* triclinic As5P3 in P1, P1 order with 58% unlike pairs: vdW-DF-cx (remark: doubtful: it includes the strain energy of another functional's geometry) energy relative to the P1 ordering with 75% unlike pairs -9.022 meV/atom
* triclinic ordered Cs2SeTe0.5S1.5 in P1, P1 order with 25% unlike pairs: PET-MAD-S 1.6 (machine-learned potential) (remark: doubtful: a label or description may not fit the structure that was computed) energy relative to the P1 ordering with 75% unlike pairs -0.233 meV/atom